Simulation summary

KFe2As2 (I4/mmm), -0.5% uniaxial strain along [100]
functional: PBEsol
density of states within about 0.2 eV of the Fermi energy: 0.843 states/eV per atom
spin polarization near the Fermi level: -64.91 %
largest on-site spin moment: 0.820 μ_B
strain energy per atom: 0.058 meV atom⁻¹
uniaxial stress (tension positive): -0.254 GPa

Lu2CNIBr, isolated sheet
functional: r²SCAN+D3(BJ)
density of states within about 0.2 eV of the Fermi energy: 0.150 states/eV per atom

MgCdSi (I-4m2)
functional: PBE
density of states within about 0.2 eV of the Fermi energy: 0.473 states/eV per atom
average electron speed at the Fermi level: 6.990 10⁵ m/s

Ag2I3 (R-3c)
functional: LAK
density of states within about 0.2 eV of the Fermi energy: 1.067 states/eV per atom

Li3Al2Bi2 (C2/m), +1% (010) biaxial strain
functional: PBE
density of states within about 0.2 eV of the Fermi energy: 0.229 states/eV per atom

Mg4Ag3Au (Im-3m), -0.75% biaxial strain in the (001) plane
functional: vdW-DF
remark: doubtful
density of states within about 0.2 eV of the Fermi energy: 0.291 states/eV per atom

CrWN2 (Pmm2), -1% [010] uniaxial strain
functional: PW91
density of states within about 0.2 eV of the Fermi energy: 0.614 states/eV per atom
average electron speed at the Fermi level: 3.393 10⁵ m/s

HfCrN2 (P-3m1)
functional: WC
density of states within about 0.2 eV of the Fermi energy: 0.336 states/eV per atom
average electron speed at the Fermi level: 3.476 10⁵ m/s
spin polarization near the Fermi level: 27.25 %
largest on-site spin moment: 2.161 μ_B

half-Heusler TiRuSb (F-43m)
functional: AM05
density of states within about 0.2 eV of the Fermi energy: 1.464 states/eV per atom
average electron speed at the Fermi level: 2.287 10⁵ m/s

Mo2S3Se (P3m1)
functional: PBEsol
density of states within about 0.2 eV of the Fermi energy: 0.427 states/eV per atom

RuFe5Pt2 (Cmmm)
functional: PBE
density of states within about 0.2 eV of the Fermi energy: 1.356 states/eV per atom
spin polarization near the Fermi level: -4.39 %
largest on-site spin moment: 2.708 μ_B

full-Heusler MnNi2Ge, at p = 10 GPa
functional: PBEsol
density of states within about 0.2 eV of the Fermi energy: 0.669 states/eV per atom
average electron speed at the Fermi level: 3.941 10⁵ m/s
spin polarization near the Fermi level: -26.45 %
largest on-site spin moment: 3.097 μ_B